Calculated properties

Calculations on ScInSn (#14) with DFT (r2SCAN) yield an ε1 at 633 nm of -2.7 and an imaginary part of the dielectric function at 633 nm of 32.